Calculated properties

| crystal | symmetry | system | functional | remark | result |
|---|---|---|---|---|---|
| Th at the Ir(111)/bcc Ta(110) coincidence interface | - | A = 0.77 nm² per solute, coincidence lattice of 6:5 surface meshes, azimuthal rotation 19.5°, Ta strained by 0.8% and -1.3% | RPBE | not checked against measurements; an idealized interface, with no sites tried inside the Ta | impurity segregation energy from substitutional solution in bulk iridium, energetically most favourable site (negative if bound) -0.64 eV |
| monoclinic (P21/c) ZrO₂ with Gd on 6.25% and Ce on 3.12% of cation sites and compensating vacancies on 1.56% of O sites | - | zero stress, one Zr₂₉Gd₂CeO₆₃ special quasirandom structure (SQS) | HSE06 hybrid DFT | not checked against measurements; 4f levels left out | calculated bandgap (counting any defect levels) 3.8 eV |
| a 6-atom Mo cluster on Ru(0001), with a quarter layer of O in hcp hollows (2×2) | - | lowest form found, unreacted with the surface | r²SCAN+rVV10 | this method missed its lab check; a larger cell may hold a lower, longer shape; rests on an intact structure that is metastable against reacting with the surface; the slab's magnetism may be an artefact | average adatom–adatom binding energy per atom of the cluster, isolated-adatom reference (positive = attractive) 0.81 eV; reaction energy for cluster(N) → cluster(N−1) + isolated adatom, all adsorbed 0.71 eV; energy per atom relative to the bulk metal 1.47 eV; per-atom atomisation energy of the adsorbed cluster into gas-phase atoms, leaving the clean slab 4.52 eV; binding energy relative to separate adsorbed clusters of 4 and 2 atoms (positive if bound) 0.88 eV; binding energy relative to separate adsorbed clusters of 3 and 3 atoms (positive if bound) 0.79 eV |
| Sr-substituted polar orthorhombic ZrO₂ with Sr on 3.12% of cation sites and 1.56% of the O sites vacant to compensate it | - | (001) film with εxx = εyy = +2% in the film plane, one quasirandom Zr₃₁SrO₆₃ supercell, monodomain, index 1 for the long axis, index 3 for the polarization direction relative to fluorite | r²SCAN+rVV10 | not checked against measurements | elastic tensor component C44 78 GPa; elastic tensor component C55 62 GPa; elastic tensor component C66 91 GPa |
| Si₃N₄(0001) (β phase, NH₂: 6.0 nm⁻², NH: 6.0 nm⁻²) | - | In atom (bonded to 3 C, and to N of the surface) of intact adsorbed InMe3, adsorbed at an areal density of 0.67/nm² | HSE06 ΔSCF on r²SCAN+rVV10 geometries | its lab check passed, but had no case like this; its calibration, in a metal, may not carry over | In 3d5/2 binding energy (referenced to the vacuum level of the adsorbate-free surface, calibrated to one measured line) 447.65 eV |
| free pair of neutral chlorine and rhenium atoms | - | lowest-energy spin-unrestricted solution found | scalar-relativistic r²SCAN | - | ⟨S²⟩ value at R = 0.3 Å 2.01; ⟨S²⟩ value at R = 0.35 Å 2.01; ⟨S²⟩ value at R = 0.4 Å 2.02; ⟨S²⟩ value at R = 0.45 Å 2.02; ⟨S²⟩ value at R = 0.5 Å 2.02; ⟨S²⟩ value at R = 0.6 Å 2.01 |
| aqueous oxidation of the Si-Si bond of SiH(OSiH3)(SiH3)-SiH3 (a cluster model of silicon's native oxide) by HO2⁻ | - | 3 additional explicit water molecules, 1 M etchant, stepwise oxidation | r²SCAN-D4/SMD//B3LYP-D4 | this method missed its lab check; the change with temperature is unreliable | log10 of the reaction rate per bond in 1/s from the Eyring equation at 80 °C with 1 M etchant 7.4 |
| bare C54-TiSi2(001) versus amorphous SiO2 with 4.1 OH per nm² | - | initial uptake of MoCl5 after the inhibitor (dimethylamino)trimethylsilane (100 Pa; a layer with a one-molecule gap in each cell wherever it stays), precursor at 10 Pa | transition-state theory on optB88-vdW//r²SCAN+rVV10 (no better than guessing on published processes) | r2SCAN+rVV10 missed its lab check on sticking probabilities; first steps on ideal surfaces, not a film's selectivity; one patch of a glass that a learned potential made; the slab has a lower form; this approach missed its lab check on selectivity | log10(rate on TiSi₂(001) / rate on SiO₂) at 250 °C 5.6 |
| cubic BAs | - | sulfur substitutional on arsenic (S_As), each chemical potential set to the energy per atom of the pure element | rev-vdW-DF2 with HSE06 band edges | not checked against measurements | ΔHf (EF = E_VBM + Eg/2) 0.87 eV; stable charge state q at midgap EF 1 e |
| bare W(110) slab | - | FC6H4NH2 adsorbed, simulation cell cross-section 1.13 nm² | optB88-vdW//r²SCAN+rVV10 | not checked against measurements | non-dissociative adsorption energy (negative if bound) -2.78 eV |
| barium-doped tetragonal Hf₀.₅Zr₀.₅O₂ (space group P42/nmc) with Ba on 3.12% of its cation sites and compensating vacancies on 1.56% of its O sites | - | lattice-matched to the polar phase's (001) plane under +3% biaxial strain, own minimum-energy orientation, cation disorder from a single Zr₁₆Hf₁₅BaO₆₃ SQS | r²SCAN+rVV10 | the tetragonal cell is distorted, and is tetragonal only on average | effective CN of O 3.0; mean bond length at O sites 2.130 Å |
| reaction Ir(cod)* → Ir(cyclo[CCH2CH2CHCHCH2CH2CH])* + H* on Ir(211) | - | cod: 1,5-cyclooctadiene | r²SCAN+rVV10//rev-vdW-DF2 | the same calculation in rev-vdW-DF2 missed its lab check | transition-state energy relative to the adsorbed reactant 0.10 eV |
| non-crystalline In–Ga–Zn oxide with [In]:[Ga]:[Zn] = 2:1:1 | - | O atom (bonded to 2 In and 1 Ga; 3.86 Å from the defect) at interstitial H (charge +1; as a hydroxyl; nearest metals In at 2.4 Å, In at 2.5 Å, Ga at 2.6 Å, In at 2.8 Å and In at 3.0 Å) | r2SCAN meta-GGA | not checked against measurements; a learned potential made the glass; without the cell's charged background, about 0.2 eV higher per unit of positive charge; with the core hole its sign may differ | ΔEB(O 1s, initial state) with respect to the pristine-film O average 0.12 eV; O 1s binding energy shift in the initial-state approximation, relative to the same atom without the defect 0.13 eV |
| W vacancy on Si/W-terminated W5Si3-type W5Si3(101) | - | ideal truncation of the bulk crystal | DFT (PBEsol) | the same calculation in r2SCAN missed its lab check on pure metals' adatoms; a lower path may exist; another, rearranged cut of this plane is lower; this ideal face wouldn't be stable in equilibrium; the path runs obliquely to this direction | Em (∥ [1̄1̄1]) 3.37 eV; total activation energy of diffusion (E_form + E_mig) in the [1̄1̄1] direction, stoichiometric crystal at 300 °C 3.83 eV; activation energy for migration across [1̄1̄1] 3.37 eV; sum of formation and migration energies for diffusion across [1̄1̄1], stoichiometric composition at 300 °C 3.83 eV |
| monoclinic HfO2 | P21/c | P on O's site, charge +2, spin 1/2, on the O site with 3 Hf at a mean 2.08 Å, about C1 symmetry, nucleus: Hf with 6 O at 2.04 to 2.20 Å and 1 P at 2.50 Å, 2.5 Å from the atom with the most spin | DD-PBE0 on HSE06 geometries | this charge is never the stable one; the isotropic part lacks core polarization | ¹⁷⁷Hf isotropic hyperfine parameter a_iso 9.19 MHz; b(¹⁷⁷Hf) in A∥ = a + 2b 4.72 MHz |
| H_i near the m-HfO₂(001)/a-SiO₂ interface | - | 6.3 Å into the amorphous SiO2 from interface 1, bonded to 1 O at charge +1, bonded to 1 Si at charge -1, Fermi level at the VBM of monoclinic HfO2, against H2 molecules | HISS | one site in one model; not checked against measurements | defect formation energy in charge state +1 -2.88 eV; defect formation energy in charge state 0 2.30 eV |